decomposition of F(H3SiO)2Si–OCF by loss of CO | ωB97M-V (Psi4, def2-TZVPD) | reaction energy: -2.244 eV
decomposition of F2(HO)Si–OCOF by loss of CO2 | MP2 (PySCF, basis: jun-cc-pV(Q+d)Z) | reaction energy: -1.194 eV
the reaction of HF with (HO)3Si-OSi(OH)3 | MP2 (PySCF, basis: jun-cc-pV(Q+d)Z) | reaction energy: -0.082 eV